Calculations on an O atom (bonded to 1 In and 3 Zn; 3.25 Å from the defect) at interstitial H (charge +1; as a hydroxyl; nearest metals Ga at 2.4 Å, Zn at 2.5 Å, Zn at 2.7 Å, Zn at 2.8 Å and Ga at 2.9 Å) in amorphous InGaZnO4 with r2SCAN (remark: not checked against measurements; a learned potential made the glass; includes a lasting rearrangement of the glass; without the cell's charged background, about 0.2 eV higher per unit of positive charge; with the core hole its sign may differ) yield an initial-state O 1s core-level binding energy shift relative to the O average in the defect-free film of -0.36 eV and an initial-state chemical shift of the O 1s XPS binding energy from the same atom's defect-free value of 0.29 eV.